Simulation summary

Formula & Space group & Theory & Result \\
\hline
SnWO$_5$ & C2 & MACE-MPA-0 (machine-learned potential) & G$_H$ 65.42 GPa; isotropic Young's modulus in the Voigt–Reuss–Hill (VRH) scheme 166.0 GPa; Poisson's ratio (Voigt–Reuss–Hill average) 0.269; longitudinal wave speed c$_L$ in a polycrystal 5.321 km/s; S-wave velocity of the polycrystalline material 2.993 km/s; θ$_D$ from elastic constants 428.0 K \\
IrSi$_2$ & Fm$\bar{3}$m & MACE-MPA-0 (machine-learned potential) & G$_H$ 31.08 GPa; isotropic Young's modulus in the Voigt–Reuss–Hill (VRH) scheme 88.39 GPa; elastic stiffness constant C$_{11}$ 219.3 GPa; elastic stiffness constant C$_{12}$ 174.0 GPa; elastic stiffness constant C$_{44}$ 38.40 GPa; Poisson's ratio (Voigt–Reuss–Hill average) 0.422 \\
RbLiTeBr$_4$Cl$_2$ & C2 & r2SCAN & G$_H$ 4.93 GPa; isotropic Young's modulus in the Voigt–Reuss–Hill (VRH) scheme 13.08 GPa; Poisson's ratio (Voigt–Reuss–Hill average) 0.326; longitudinal wave speed c$_L$ in a polycrystal 2.415 km/s; S-wave velocity of the polycrystalline material 1.227 km/s \\
ZrPd$_5$Ag$_2$ & I4/mmm & MACE-MPA-0 (machine-learned potential) & G$_H$ 50.23 GPa; isotropic Young's modulus in the Voigt–Reuss–Hill (VRH) scheme 133.2 GPa; elastic stiffness constant C$_{11}$ 176.4 GPa; elastic stiffness constant C$_{12}$ 108.9 GPa; elastic stiffness constant C$_{13}$ 104.3 GPa; elastic stiffness constant C$_{33}$ 164.5 GPa \\